{"formula": "GaBP2", "sg": "R3m", "case": "neutral Ga vacancy, under +1% of biaxial strain in the (0001) plane ({111} on the underlying cubic axes), 28-atom cell", "xc": "PBE", "remark": "doubtful", "net spin moment of the cell [μB]": 0.242, "largest spin moment on one atom [μB]": 0.033}
{"formula": "Cd3ZnS4", "sg": "P-43m", "case": "neutral Zn vacancy, 32-atom cell", "xc": "PBE", "remark": "doubtful: the moment doesn't fit the electron count, so bands are partly filled on this k-mesh", "net spin moment of the cell [μB]": 0.672, "largest spin moment on one atom [μB]": 0.058}
{"formula": "rutile-type CoF2", "case": "neutral interstitial lithium atom, -1.6% biaxial strain in the (001) plane, 24-atom supercell", "xc": "PW91", "net spin moment of the cell [μB]": 23, "largest spin moment on one atom [μB]": 2.623}
{"formula": "trigonal ordered GaSe0.75S0.25", "sg": "P3m1", "case": "iron incorporated on the gallium sublattice (site 6 of 8), 1-in-24 replacement", "xc": "vdW-DF2", "net spin moment of the cell [μB]": 3.002, "largest spin moment on one atom [μB]": 2.790}
{"formula": "wurtzite CdSe", "sg": "P63mc", "case": "bismuth incorporated on the selenium sublattice, 1-in-18 replacement", "xc": "revPBE+D3(BJ)", "net spin moment of the cell [μB]": 0.995, "largest spin moment on one atom [μB]": 0.452}
{"formula": "TaNbO5", "sg": "P21/m", "case": "neutral Nb interstitial, 28-atom cell", "xc": "PBE", "remark": "doubtful: the moment doesn't fit the electron count, so bands are partly filled on this k-mesh", "net spin moment of the cell [μB]": 0.875, "largest spin moment on one atom [μB]": 0.272}
{"formula": "ScGa2AlN4", "sg": "P3m1", "case": "neutral Al vacancy, 32-atom cell", "xc": "PBE", "remark": "doubtful: the moment doesn't fit the electron count, so bands are partly filled on this k-mesh", "net spin moment of the cell [μB]": 2.512, "largest spin moment on one atom [μB]": 0.437}
{"formula": "HfZrTi2O8", "sg": "Cmm2", "case": "Cl substituting for O (site 2 of 4), 1 in 16", "xc": "PBE", "net spin moment of the cell [μB]": 0.999, "largest spin moment on one atom [μB]": 0.298}
{"formula": "trigonal Al5GaN6", "sg": "P31m", "case": "oxygen incorporated on the nitrogen sublattice (site 3 of 3), 16.7% O doping", "xc": "r2SCAN+D3(BJ)", "remark": "doubtful", "net spin moment of the cell [μB]": 0.352, "largest spin moment on one atom [μB]": 0.019}
{"formula": "Ti3MnO8", "sg": "P63mc", "case": "neutral O vacancy (site 2 of 4), 24-atom cell", "xc": "PBE", "net spin moment of the cell [μB]": 8, "largest spin moment on one atom [μB]": 3.414}
{"formula": "monoclinic CoO6V2", "sg": "C2/m", "case": "neutral cobalt-on-vanadium antisite defect, 27-atom supercell", "xc": "PBEsol+U", "net spin moment of the cell [μB]": 13, "largest spin moment on one atom [μB]": 2.902}
{"formula": "Sn2SiGeO8", "sg": "Immm", "case": "neutral Sn vacancy, 24-atom cell", "xc": "LDA", "remark": "doubtful", "net spin moment of the cell [μB]": 3.958, "largest spin moment on one atom [μB]": 0.674}
{"formula": "orthorhombic O5Ta2", "sg": "Pbam", "case": "zirconium incorporated on the tantalum sublattice, 1-in-8 replacement", "xc": "PBEsol", "net spin moment of the cell [μB]": 1.005, "largest spin moment on one atom [μB]": 0.106}
{"formula": "AgP2", "sg": "P21/c", "case": "neutral P vacancy (5-fold site), 24-atom cell", "xc": "PBE+D3", "remark": "doubtful: the moment doesn't fit the electron count, so bands are partly filled on this k-mesh", "net spin moment of the cell [μB]": 0.577, "largest spin moment on one atom [μB]": 0.169}
{"formula": "trigonal MgO3Zn2", "sg": "P3m1", "case": "iron incorporated on the zinc sublattice (site 4 of 4), 25% Fe doping", "xc": "BLYP", "net spin moment of the cell [μB]": 4.094, "largest spin moment on one atom [μB]": 3.626}
{"formula": "rhombohedral Cr2S3", "sg": "R-3", "case": "neutral interstitial boron atom, 30-atom supercell", "xc": "SCAN", "remark": "doubtful", "net spin moment of the cell [μB]": 0.999}
{"formula": "Al3BN4", "sg": "P-42m", "case": "neutral Al vacancy (site 2 of 2), under +2.4% of biaxial strain in the (001) plane, 32-atom cell", "xc": "r2SCAN", "net spin moment of the cell [μB]": 3, "largest spin moment on one atom [μB]": 0.469}
{"formula": "ordered AlTe0.5Se0.5", "case": "bismuth incorporated on the selenium sublattice in a sheet, 1-in-9 replacement", "xc": "PBEsol", "net spin moment of the cell [μB]": 1, "largest spin moment on one atom [μB]": 0.217}
{"formula": "Bi3SbSe3Te3", "case": "arsenic incorporated on the selenium sublattice (next to 3 Bi) in a sheet, 1-in-6 replacement", "xc": "revPBE", "remark": "doubtful: the moment doesn't fit the electron count, so bands are partly filled on this k-mesh", "net spin moment of the cell [μB]": 0.778, "largest spin moment on one atom [μB]": 0.086}
{"formula": "NiS2O8", "sg": "R3", "case": "Cl substituting for O (site 4 of 8), 1 in 24", "xc": "optB88-vdW+U", "net spin moment of the cell [μB]": 1, "largest spin moment on one atom [μB]": 1.673}
{"formula": "WO3", "sg": "P-421m", "case": "N substituting for O (next to 1 W), 8.33% N", "xc": "WC", "net spin moment of the cell [μB]": 1, "largest spin moment on one atom [μB]": 0.575}
{"formula": "monoclinic ordered MoSe0.75S1.25", "sg": "Cm", "case": "scandium incorporated on the molybdenum sublattice (site 2 of 4), 25% Sc doping", "xc": "PBE+D3(BJ)", "remark": "doubtful", "net spin moment of the cell [μB]": 0.291, "largest spin moment on one atom [μB]": 0.166}
{"formula": "tetragonal C2PbSi", "sg": "P-4m2", "case": "indium incorporated on the lead sublattice, 1-in-8 replacement", "xc": "PBE", "remark": "doubtful", "net spin moment of the cell [μB]": 0.002, "largest spin moment on one atom [μB]": 0.000}
{"formula": "monoclinic KP2S7Sb", "sg": "C2", "case": "neutral antimony-on-sulfur antisite defect (site 1 of 4), 33-atom supercell", "xc": "r2SCAN+rVV10", "net spin moment of the cell [μB]": 1, "largest spin moment on one atom [μB]": 0.330}